{"formula": "Sr₆Se₅S", "sg": "C2/m", "xc": "r2SCAN+rVV10", "rms displacement at 298 K (Sr, a) [Å]": 0.096, "rms displacement at 298 K (Sr, b) [Å]": 0.096, "rms displacement at 298 K (Sr, c) [Å]": 0.096, "rms displacement at 298 K (Se, a) [Å]": 0.095, "rms displacement at 298 K (Se, b) [Å]": 0.095, "rms displacement at 298 K (Se, c) [Å]": 0.095}
{"formula": "NaNO2", "sg": "Imm2", "xc": "r2SCAN", "rms displacement at 298 K (O, a) [Å]": 0.181, "rms displacement at 298 K (O, b) [Å]": 0.124, "rms displacement at 298 K (O, c) [Å]": 0.153}
{"formula": "Ba₃SrIrO₆", "sg": "R3̄c", "xc": "r2SCAN", "rms displacement at 298 K (O, c) [Å]": 0.084, "rms displacement at 298 K (O, perpendicular to c) [Å]": 0.092}
{"formula": "CuAlBr4", "sg": "P-42c", "xc": "r2SCAN+rVV10", "rms displacement at 298 K (Cu, c) [Å]": 0.183, "rms displacement at 298 K (Cu, perpendicular to c) [Å]": 0.181, "rms displacement at 298 K (Al, c) [Å]": 0.134, "rms displacement at 298 K (Al, perpendicular to c) [Å]": 0.142, "rms displacement at 298 K (Br, c) [Å]": 0.165, "rms displacement at 298 K (Br, perpendicular to c) [Å]": 0.159}